First-principles data

1. TaPo2Te3 (Cmcm): rev-vdW-DF2 volume per atom 31.7 Å3/atom
2. As1 Cu1 Te2 (Pnma, orthorhombic): DFT-HSE06 calculated bandgap 0.70 eV
3. aluminium oxide (Al2O3) (C2/m, monoclinic): DFT-r2SCAN total (electronic + ionic) dielectric constant 8.1 [lab value: Al2O3 (α, corundum, R-3c): static permittivity = 9.8]
4. Cu2 H4 Mg1 Pd1 (I-42m, tetragonal): DFT-HSE06 volume per atom 9.1 Å3/atom
5. delafossite copper scandium oxide (R-3m, rhombohedral), temperature: 300: DFT-PBEsol κ_L in the highest-conductivity direction (BTE, PBEsol, 300 K) 15.06 W/m·K, PBEsol-BTE mean phonon thermal conductivity at 300 K neglecting phonon-isotope scattering 13.74 W/m·K, 4ph share of the total scattering rate of heat-carrying phonons in a PBEsol phonon BTE calculation at 300 K 24.7 %, phonon mean free path at 50% cumulative lattice thermal conductivity at 300 K (BTE, PBEsol) 25.6 nm, κ_L along a at 300 K (PBEsol, phonon BTE) 12.90 W/m·K, BTE-calculated LTC parallel to the b axis at 300 K using the PBEsol functional 12.90 W/m·K
6. As1 La1 Rh1 (I4_1md, tetragonal), spin-orbit: if heavy: anisotropic Eliashberg theory in r2SCAN superconducting transition temperature from anisotropic Eliashberg theory in r2SCAN, including any correction for spin-orbit coupling 1.9 K
7. orthorhombic hafnium molybdate, wavelength: 213, thickness: 1000, diameter: 30, bias: 2, gap: HSE06, bands: semilocal: HSE06, with r2SCAN's spin-orbit correction calculated energy gap of the photodiode's absorbing layer 4.77 eV
8. Al2 Ge1 Hf1 (I4/mmm, tetragonal): DFT-r2SCAN D_calc 7.50 g cm⁻³, energy relative to competing phases 33 meV/atom, atomisation energy per atom 4.74 eV/atom, density of states at the Fermi level 0.36 per eV per atom
9. fcc copper: DFT-r2SCAN net magnetic moment μ 0.00 Bohr magnetons per atom
10. NaW3Te3 (P63/m): r2SCAN+rVV10 modulus of elasticity in shear 23 GPa, Young's modulus E 59 GPa
11. Li2AuAlAs2 (I-42d), (110) surface: DFT-r2SCAN E_vac − E_VBM 4.30 eV
12. PbBi2ThSi3O12 (P213): DFT-HSE06 calculated E_g (with SOC) 5.07 eV
13. Pa2 Te1 (P4/nmm, tetragonal): r2SCAN+D4 calculated bandgap 0.00 eV
14. Ni1 Te2 Ti1 (P-3m1, trigonal), (10-11) facet: DFT-r2SCAN E_vac − E_F 4.49 eV
15. Ag1 Ba1 Na1 Si1 Te4 (I-4, tetragonal), (121) facet: DFT-r2SCAN surface energy 0.31 J/m2
16. Ca2 O5 W1 (Pna2_1, orthorhombic): r2SCAN+U modulus of elasticity in shear 48 GPa, Young's modulus E 126 GPa
17. Sb1 Te4 Y1 (P4/nmm, tetragonal): r2SCAN+rVV10 D_calc 6.66 g cm⁻³, energy relative to competing phases 58 meV/atom, atomisation energy per atom 3.55 eV/atom, density of states at the Fermi level 0.27 per eV per atom
18. Fe3 Ni1 (P4/mmm, tetragonal): G0W0@PBEsol electron λ_inel (2 eV, G₀W₀ on PBEsol) 0.8 nm, inelastic lifetime τ of 2 eV holes from PBEsol-based G0W0 2.8 fs, majority-to-minority electron IMFP ratio λ↑/λ↓ at 2 eV from G₀W₀ with a PBEsol starting point 28.3
19. barium thorium oxide (BaThO3) (R-3c, rhombohedral): DFT-r2SCAN D_calc 7.54 g cm⁻³, energy relative to competing phases 19 meV/atom, atomisation energy per atom 6.92 eV/atom [lab value: BaThO3 (cubic perovskite, Pm-3m): density = 7.63 g/cm³ (theoretical density)]
20. alpha-Ga4GeO8: DFT-r2SCAN formation enthalpy -2.02 eV/atom
21. B1 Sc2 Se1 (P6_3/mmc, hexagonal): DFT-PBEsol K_0 103 GPa
22. Ca1 Cs1 I4 Na1 (Pnma, orthorhombic): DFT-r2SCAN volume per atom 43.0 Å3/atom
23. Er1 S1 Si1 (P3m1, trigonal): DFT-r2SCAN spectral width of the hyperbolic region 0.00 eV, chroma 26, L* value 59, a* value 25, colour coordinate b* 7, smallest principal plasma frequency ħω_p 1.82 eV
24. K1 N2 Nb1 (I-42d, tetragonal): SCAN D_calc 3.66 g cm⁻³